DFT results

| Crystal | Space group | Method | Result |
|---|---|---|---|
| CuIn2PS2 | I-4m2, #119 | GGA-PBEsol | density 4.822 g/cm³; mean distance to the nearest neighbour 2.408 Å; lattice constant a 4.015 Å; lattice constant c 16.59 Å; mean distance from the P site to its 4 nearest neighbours 2.513 Å |
| PbBrI | P3m1, #156 | rev-vdW-DF2 | elastic constant C33 18.08 GPa; elastic constant C44 7.11 GPa |